DFT results

formula; case; theory; remark; mean bond distance around Sm [angstrom]; smallest nearest-neighbor distance around Sm [angstrom]; effective coordination number of Sm; maximum displacement d_max of Sm from its ideal site [angstrom]; mean bond distance around Sc [angstrom]; smallest nearest-neighbor distance around Sc [angstrom]
perovskite-type SmScO3; orthorhombic Pnma crystal, free of mechanical stress; r2SCAN+rVV10; not checked against measurements; 2.410; 2.289; 6.3; 0.36; 2.096; 2.083